crystal	space group	theory	result
tetragonal TaTi4Al5	#123	mBEEF	electronic density of states near the Fermi level (within about 0.2 eV) 0.707 states/eV per atom
rhombohedral MgZnO2	#160	r2SCAN	cell volume per atom 11.8 Å3/atom